DFT results

formula, space group, theory, result
Sr3AgNiO5, Imm2, DFT-r2SCAN, calculated least direct gap 0.60 eV
Be3Fe2Zr3O12, Ia-3d, r2SCAN+U, energy of formation -2.99 eV/atom
AgScTiSe4, Imma, r2SCAN+rVV10, density 5.22 g/cm³; energy above competing phases 33 meV/atom; cohesive energy 4.56 eV/atom; states at Fermi level 0.02 per eV per atom
Al2LiB2, #166, DFT-r2SCAN, net moment 0.00 μB/atom